| compound | space group | case | functional | remark | energy relative to the ferromagnetic start [meV per Fe atom] |
|---|---|---|---|---|---|
| hexagonal FeTaGe | P6̄2m, hexagonal | no spin | DFT (PBE) | doubtful: it includes the strain energy of another functional's geometry | -0.01 |
| hexagonal Fe₃SnGe₂ | P6̄m2, hexagonal | no spin | DFT (r2SCAN) | doubtful: it includes the strain energy of another functional's geometry | 686.9 |
| D019 Fe3Sn | P63/mmc | spins alternating (0001) planes | MS2 | doubtful: it includes the strain energy of another functional's geometry | 167.8 |
| cubic FeSrO₃ | - | spins alternating (111) planes | PW91 | doubtful: it includes the strain energy of another functional's geometry | 256.3 |
| BiFeO3 | R3c | spins alternating (0001) planes | DFT (PBEsol) | doubtful | -275.5 |
| Na2FeO4 | Cmcm | no spin | DFT (r2SCAN) | - | 826.0 |
| orthorhombic Fe₄NaKAs₄ | Cmmm, orthorhombic | no spin | DFT (LDA) | doubtful: it includes the strain energy of another functional's geometry | -0.55 |
| FePO₄-II | - | spins alternating (001) planes | LDA+U | doubtful: it includes the strain energy of another functional's geometry | -35.03 |